[hybrid DFT (HSE06)] Ba4Sr2Ca3 (100) (C2/m, No. 12), 9.4 Å film (remark: doubtful: it includes the strain energy of another functional's geometry): specific surface energy = 0.36 J/m^2
[DFT (r2SCAN)] CrGaSe3 (P21/m, No. 11): net magnetic moment μ = 0.60 μ_B/atom